Calculated properties

formula & symmetry & case & experimental value & theory & theoretical energy gap [eV] \\
\hline
lead carbonate (PbCO$_{3}$) & R3m & - & PbCO3 (Pnma): band gap = 4.4 eV & HSE06 & 4.86 \\
half-Heusler ScAuSn & F-43m & +1.5% uniaxial strain along [001] & - & HSE06 & 0.26 \\
Zn2SSe & P-4m2 & -2.4% biaxial strain in the (001) plane & - & MS2 & 2.01 \\
ScBiAl2O6 & R3 & - & - & PBEsol0 & 4.80 \\